DFT-PBEsol predicts that NaN3 (R-3m, #166) has an elastic tensor component C44 of -0.55 GPa.

DFT-PBEsol gives VWSi4 (P4/mmm, #123) a ρλ perpendicular to the c-axis of 15.71 10⁻¹⁶ Ω m², a c-axis resistivity–mean free path product of 30.94 10⁻¹⁶ Ω m², a Poisson's ratio (Hill) of 0.171, an aggregate compressional wave velocity VP of 7.725 km s⁻¹, an isotropic aggregate VS of 4.867 km s⁻¹ and a Debye temperature from elastic wave velocities of 679.4 K.